bare α-Al2O3(0001), surface Al atom (bonded to 3 O, and to Cl of the adsorbate; 0.3 Å above the adsorbate-free surface's top heavy atom) beside intact adsorbed WOCl4, coverage 0.73 per nm² | r2SCAN ΔSCF on r2SCAN+rVV10 geometries (remark: its lab check passed, but had no case like this; partly dissociated, with a bond stretched by over 18%; at best metastable, as a reacted form is lower; a bond of the surface opens) | Al 2p3/2 chemical shift referenced to the substrate's own Al 2p3/2 line 0.17 eV | initial-state contribution to the substrate-referenced aluminum 2p3/2 binding-energy shift -0.02 eV | Al 2p3/2 XPS shift due to final-state effects, measured from the substrate's own peak 0.19 eV
beta-Ga2O3, Ag dopant on a Ga site, charge -1, spin 1/2, on the Ga site with 6 O at a mean 2.00 Å, about C1 symmetry, nucleus: Ga with 6 O at 1.90 to 2.09 Å, 3.08 Å from the atom with the most spin | HSE06 (remark: the isotropic part lacks core polarization) | ⁶⁹Ga isotropic hyperfine coupling -14.2 MHz | b(⁶⁹Ga) (axial hf term, A∥ = a + 2b) 0.33 MHz
α-quartz SiO2(10-10) with 7.6 vicinal silanols per 100 Å², etch step (*O)Si(OH)3 + H2O(g) + H2O(g) → *OH + H2O(g) + Si(OH)4(g) (H2O breaking the last Si-O back bond, with a second H2O as the proton's relay; once the site has reacted with 2 H2O), 1.31 nm² cell | HSE06-D3(BJ)//r2SCAN+rVV10 with a CCSD(T) cluster correction (remark: not checked against measurements; a better way to the gas may need less; other bonds change too) | energy change on desorption of both gaseous product molecules 1.69 eV
diamond cubic Si in Fd-3m, Pt on Si's site next to Sn on Si's site, charge -1, spin 1/2, about C1 symmetry, nucleus: Si with 4 Si at 2.35 to 2.37 Å, 3.86 Å from the atom with the most spin | DD-PBE0 on HSE06 geometries (remark: sensitive to the k-mesh; rough, as it's sensitive to the k-mesh; the isotropic part lacks core polarization) | ²⁹Si isotropic hf coupling (Axx + Ayy + Azz)/3 -24.7 MHz | ²⁹Si anisotropic HFCC A_aniso (A∥ = A_iso + 2A_aniso) -2.95 MHz